Simulation summary

| compound | symmetry | case | theory | result |
|---|---|---|---|---|
| orthorhombic Cd4SSe2Te | Cmmm | - | PBEsol | average distance from each atom to its closest neighbor 2.781 Å; a-axis length 8.098 Å; b-axis length 11.37 Å; lattice constant c 3.954 Å; mean Cd-site bond distance (CN = 6) 2.836 Å |
| tetragonal AgGaO2 | I-42d | +2.4% uniaxial strain along [110], other dimensions held | HSE06 | average distance from each atom to its closest neighbor 1.989 Å; shortest Ga nearest-neighbour distance 1.853 Å; first-shell Ga bond distance (max.) 1.855 Å |
| 1T-HfS2 | P-3m1 | -4.5% uniaxial strain along [11-20], other dimensions held | r2SCAN+D3(BJ) | average distance from each atom to its closest neighbor 2.506 Å; shortest S nearest-neighbour distance 2.506 Å; first-shell S bond distance (max.) 2.537 Å |
| AgSc4Zr | P4/mmm | on the lattice of MgSc4Zr | r2SCAN | average distance from each atom to its closest neighbor 3.120 Å; mean Ag-site bond distance (CN = 12) 3.077 Å |
| tetragonal FeRu3Al4 | P4/mmm | on the lattice of FeNi3Al4 | r2SCAN | average distance from each atom to its closest neighbor 2.464 Å; mean Ru-site bond distance (CN = 8) 2.489 Å |
| tetragonal Zn3Ir | I4/mmm | on the lattice of Zn3Al | r2SCAN | average distance from each atom to its closest neighbor 2.753 Å; mean Ir-site bond distance (CN = 12) 2.761 Å |
| Pt2CoAl3 | P4/mmm | +1.5% uniaxial strain along [110], other dimensions held | r2SCAN | average distance from each atom to its closest neighbor 2.568 Å; shortest Co nearest-neighbour distance 2.464 Å; first-shell Co bond distance (max.) 2.489 Å |
| trigonal Ti2SnS2Se4 | P3m1 | on the lattice of Hf2SnS2Se4 | r2SCAN+D3(BJ) | average distance from each atom to its closest neighbor 2.581 Å; mean Ti-site bond distance (CN = 6) 2.571 Å |
| Pd5Sn | C2 | on the lattice of Ag5Sn | r2SCAN | average distance from each atom to its closest neighbor 2.923 Å; mean Pd-site bond distance (CN = 12) 2.955 Å |
| rhombohedral LaScIn2O6 | R-3 | +1.6% uniaxial strain along [11-20], other dimensions held | r2SCAN | average distance from each atom to its closest neighbor 2.160 Å; shortest In nearest-neighbour distance 2.121 Å; first-shell In bond distance (max.) 2.319 Å |
| cubic CuBC4N4 | P-43m | -4.5% uniaxial strain along [001], other dimensions held | r2SCAN | average distance from each atom to its closest neighbor 1.263 Å; shortest B nearest-neighbour distance 1.563 Å; first-shell B bond distance (max.) 1.563 Å |
| GeSb2Se4 | R-3m | -2.25% uniaxial strain along [0001], other dimensions held | r2SCAN+rVV10 | average distance from each atom to its closest neighbor 2.786 Å; shortest Se nearest-neighbour distance 2.779 Å; first-shell Se bond distance (max.) 2.983 Å |
| HfAuZn2 | F-43m | on the lattice of HfPdZn2 | r2SCAN | average distance from each atom to its closest neighbor 2.737 Å; mean Au-site bond distance (CN = 8) 2.737 Å |
| hexagonal BaPdO3 | P6_3mc | +2.4% uniaxial strain along [11-20], other dimensions held | r2SCAN | average distance from each atom to its closest neighbor 2.158 Å; shortest O nearest-neighbour distance 2.009 Å; first-shell O bond distance (max.) 2.024 Å |
| 2H-SiC | P63mc | +1.5% shear strain between [1-100] and [11-20] | r2SCAN | average distance from each atom to its closest neighbor 1.878 Å; shortest Si nearest-neighbour distance 1.878 Å; first-shell Si bond distance (max.) 1.897 Å |
| hexagonal YPd2Al | P6_3/mmc | +1.12% shear strain between [11-20] and [1-100] | r2SCAN | average distance from each atom to its closest neighbor 2.686 Å; shortest Al nearest-neighbour distance 2.596 Å; first-shell Al bond distance (max.) 2.623 Å |